compound & symmetry & case & functional & remark & result \\
\hline
amorphous In-Ga-Zn oxide (In:Ga:Zn = 1:1:2) & - & Zn atom (with a share of the trapped electrons; neighbours O at 1.94 and 2.01 Å; nearest metal Zn at 2.50 Å; 3.21 Å from the defect) at an O vacancy holding one H (charge -1; as H on metal; the missing O was bonded to 1 Ga and 2 Zn; nearest metals Ga at 1.8 Å, Zn at 2.0 Å, Zn at 2.6 Å, Zn at 3.2 Å and Zn at 3.7 Å) & HSE06 ΔSCF on r²SCAN geometries & not checked against measurements; a learned potential made the glass; it may ionize in a larger cell; metals trap two of the electrons, and in HSE06 such forms are almost never as stable as charge +1; includes a lasting rearrangement of the glass; without the cell's charged background, about 0.2 eV higher per unit of positive charge & Zn 2p core-level binding energy shift relative to the Zn average in the defect-free film -0.08 eV \\
atomic Al adsorbed on Al/Ni-terminated NiAl(110) precovered with 12.2 Al per nm² & - & 1.64 nm² cell & rev-vdW-DF2 & the surface itself rearranges & shortest adsorbate-surface Al-Al bond length 2.71 Å; nearest surface Ni distance from adsorbate Al 2.81 Å \\
amorphous InGaZnO4 of low density (5.24 g/cm³) & - & O atom (neighbours Ga at 1.94 Å (which has 5 O), Zn at 1.97 Å (4 O), Zn at 2.09 Å (4 O), In at 2.16 Å (5 O)), defect-free, quenched sample 1 & r2SCAN & not checked against measurements; a learned potential made the glass & O 1s binding energy shift in the initial-state approximation, relative to the O mean in the pristine film 0.39 eV \\
amorphous WO3 slab with a surface OH density of 4.1 per nm², modeling the native oxide on tungsten & - & bis(ethylcyclopentadienyl)ruthenium adsorbed on a full inhibitor layer of acetic acid (bound by AcOH + OH* → C2H3O2* + H2O; 3.4 per nm²), less one molecule per cell,, 1.46 nm² cell & transition-state theory on optB88-vdW//r²SCAN+rVV10 & not checked against measurements; its electronic state is in doubt; one patch of a glass that a learned potential made; with estimated vibrations & activation energy for molecular desorption from the Arrhenius equation at 250 °C 1.16 eV; lg(k_des/s⁻¹), molecular desorption, T = 150 °C 4.4; lg(k_des/s⁻¹), molecular desorption, T = 250 °C 7.1; lg(k_des/s⁻¹), molecular desorption, T = 350 °C 8.8 \\
titanium nitride (TiN) & Fm-3m, No. 225 & Ru dopant on a N site & r2SCAN & not checked against measurements & defect formation energy of dissolved Ru, chemical potentials set by bulk Ru and N2 8.33 eV \\
C16 CuAl2 & - & Fe dopant on a Cu site & PBEsol & not checked against measurements & relaxation volume ΔV_rel -3.2 Å3; on-site magnetic moment of the solute 0.0 Bohr magnetons; total magnetization change on defect formation 0.0 Bohr magnetons; strain derivative of the formation energy under tensile biaxial strain in the (001) plane -1 meV/%; formation energy change per unit tensile strain under [100] uniaxial stress 0 meV/% \\
otherwise clean Si(001)-(2×1) with one Ge substituent in the nearest equivalent top site unbonded to the site & - & reaction PH2* → PH* + H* (decomposition of an adsorbed fragment; the group's H moves to a surface Si atom that is two bonds from its site, and its P atom bonds to a surface Ge atom that is two bonds from its site) at the two atoms of one dimer (Si-PH2 and Si-H), 2.36 nm² cell & HSE06-D3(BJ)//r²SCAN+rVV10 & r2SCAN+rVV10 missed its lab check on barriers; a bare dimer is flat rather than buckled in some state; a spin crossing wasn't calculated & E_a 1.03 eV \\
dimerized Ge(100)-(2×1) slab with one Ge–OH and one Ge–H bond per dimer (all Ge–OH on the same side of the row) & - & band of the bend of OH bonded to Ge (the higher in wavenumber of 2 such; 2 modes per cell) at the reacting site after the step O-H* + SiMe3(NMe2) → O-SiMe3* + HNMe2, 1.3 nm² cell & PBEsol & the product may have lower forms & harmonic freq. (intensity-weighted avg.) 1034 1/cm \\
AlN(0001) with NH2 (θ = 3/4) and NH3 (θ = 1/4) coadsorbed on separate top-layer Al atoms & - & Si atom (in Cl5Si2; bonded to 3 Cl and Si) of reacted Si2Cl6 (split into Cl5H2NSi2 (with NH2 from the slab, with no bond to the surface) and Cl (on Al)), coverage 1.00 per nm² & HSE06 ΔSCF on r²SCAN+rVV10 geometries & not checked against measurements; the slab has an unscreened polarization field; other products may be lower & ΔBE(Si 2p3/2) vs. Si bonded to 3 Cl and Si in Si2Cl6(g) -1.85 eV \\
cubic Y2O3 & Ia-3, No. 206 & Li dopant on an Y site, on the 8a site with 6 O neighbours at a mean 2.28 Å & r2SCAN & - & number of unpaired spins in charge state +2 0.0; number of unpaired spins in charge state +1 1; number of unpaired spins in charge state 0 0.0; number of unpaired spins in charge state -1 1; number of unpaired spins in charge state -2 0.0 \\
gas-phase reaction WOBr4 + NH3 → WOBr3(NH2) + HBr & - & - & CCSD(T)//PBE0-D3(BJ) & not checked against measurements & ΔH_298K for the reaction 17.4 kJ/mol \\
the aqueous cleavage of the Si-Si bond of Si(AsH2)(SiH3)(OH)-SiH3 (a cluster model of silicon with arsenic) by F⁻ & - & 3 further explicit waters, etchant at 1 mol/L, associative path & PBE0-D3(BJ)/SMD//B3LYP-D4 & this method missed its lab check & activation free energy at 25 °C (largest rise from the reactants or any earlier minimum) 76.5 kJ/mol; log10 of the Eyring rate constant per bond (s⁻¹) at 25 °C and 1 M etchant -0.6 \\
4H-SiC & P63mc, No. 186 & Ag interstitial, net spin 0 μB at charge +1 and 1 μB at charge 0 & HSE06 & one charge is never the lowest (negative U) & (+/0) defect level above the top of the valence band 2.45 eV; (+/0) defect level below the bottom of the conduction band 0.69 eV \\
gaseous GaFI⁻ & - & singlet, anion of: fluoroiodogallium & ωB97X-D3(BJ) & - & Hirshfeld charge on Ga -0.04 e; Hirshfeld charge on F -0.43 e; Hirshfeld charge on I -0.53 e \\
model SiOCH: methylated a-SiO2, 2.8 Si-CH3 nm⁻², 1.4 OH nm⁻² & - & reaction O-[C3H9Si]* + RuCpEt(CO)2 → O-Ru(C5H5)(CO)2* + [C3H9Si]Et (RuCpEt(CO)2 = dicarbonyl(cyclopentadienyl)(ethyl)ruthenium) at a full inhibitor layer of (dimethylamino)trimethylsilane (bound by SiMe3(NMe2) + H* → SiC3H9* + C2H7N; 0.7 per nm²), 1.45 nm² cell & ωB97M-V//r²SCAN+rVV10 & not checked against measurements; a higher saddle may lie on the way; a spectator ligand has slipped on or left its metal; one patch of a glass that a learned potential made; the slab may have a lower form & apparent activation energy relative to the separated reactants 3.07 eV; activation energy from the adsorbed state 3.77 eV \\
β-phase Ga2O3(-201) with an amorphous SiO2 overlayer & - & mean line of the regular Si atoms inside the amorphous SiO2 in a stack & HSE06 ΔSCF & one small model of the interface & core-level Si 2p binding energy (from the valence band maximum of β-Ga2O3, calibrated to one measured line) 100.31 eV \\